Simulation summary

Formula; Space group; Method; Result
Sr2GeAsN; P2_1/m, no. 11; HSE06 hybrid DFT; computed band-gap energy 0.6 eV
LaPd7Cu5; Imm2, no. 44; r2SCAN meta-GGA; "volume-normalized absorption cross section of a small nanosphere in water (400–700 nm) 15 μm²/μm³; volume-normalized absorption cross section of a small nanosphere in water (700–1350 nm) 5.6 μm²/μm³"
Hf5NbSi4; P4/m; r2SCAN meta-GGA; "real part ε_1 of the complex permittivity for 633 nm light 3.8; dielectric loss factor ε″ at 633 nm wavelength 18"
Y6BiSe5; C2/m; r²SCAN+rVV10; "unscreened intraband plasma energy 3.77 eV; lowest unscreened intraband plasma energy over electric-field directions 3.34 eV; lowest plasmon energy 16.64 eV; −ε_1/ε_2 at 633 nm 0.53; solar absorptance of an opaque sample 46 %; visible light transmittance of a 10 nm film 72 %"
Gd3Mg3TlIn2; P-62m, no. 189; r2SCAN meta-GGA; ρλ along the worst axis 244 ×10⁻¹⁶ Ω m²
C10H8I2N2Pd; C2/c, no. 15; r²SCAN+rVV10; "nearest-neighbour H–C distance 1.08 Å; nearest-neighbour N–C distance 1.34 Å; nearest-neighbour N–Pd distance 2.07 Å; nearest-neighbour Pd–I distance 2.60 Å"
Y2ScCu6; P6/mmm, no. 191; r2SCAN meta-GGA; "rigidity modulus 21.5 GPa; Young's modulus 59.7 GPa; lateral contraction ratio ν 0.39; volumetric mass density 6.44 g/cc; modulus of hydrostatic compression 85.4 GPa; Ranganathan–Ostoja-Starzewski anisotropy index 0.39"
Y3ScTe4; Cmmm, no. 65; r²SCAN+rVV10; "nearest-neighbour Sc–Te distance 2.98 Å; nearest-neighbour Y–Te distance 3.04 Å"